DFT results

1. Ba2Pd4GaSb3 (P-4m2): r²SCAN cell length a 4.704 angstrom, cell parameter along the c axis 10.72 angstrom
2. LaPdGa2Si (C2): MS-B86bl electronic density of states near the Fermi level (within about 0.4 eV) 0.274 states/eV per atom